First-principles data

Q: What does r2SCAN with HSE06 band edges give for Mn on Sn's site in TiSn7O16 [Immm] (site 2c at 0.5 0.5 0, in the growth that favours it most)?
A: The E_form (EF at midgap) is 0.39 eV.

Q: What does r2SCAN with HSE06 band edges give for P vacancy in alpha-ZnP2 [P43212] (site 8b at 0.01 0.02 0.37, in the growth that favours it most)?
A: The E_form (EF at midgap) is 2.41 eV.

Task: estimate the r2SCAN with HSE06 band edges result for a Mg-on-Y substitution (Mg(Y)) in YScO2Se [#11] (growth conditions giving the lowest defect formation energy) (remark: further charges may be stable).
Answer: E_form (EF at midgap) 0.32 eV

Q: What does r2SCAN with HSE06 band edges give for a F vacancy defect (Vac(F)) in CaSnF6 [#225] (growth conditions giving the lowest defect formation energy)?
A: The E_form (EF at midgap) is 0.80 eV.